HSE06 predicts that Nb on Hf's site next to interstitial O in monoclinic HfO2 (space group P21/c) (charge 0, spin 1/2, about C1 symmetry, nucleus: Hf with 8 O at 2.06 to 2.34 Å, 2.11 Å from the atom with the most spin) (remark: this charge is never the stable one; the isotropic part lacks core polarization) has a principal component of A(¹⁷⁷Hf) with the smallest absolute value of -26.2 MHz, a ¹⁷⁷Hf principal hyperfine coupling constant (middle by magnitude) of -26.6 MHz and a principal component of A(¹⁷⁷Hf) with the largest absolute value of -28.2 MHz.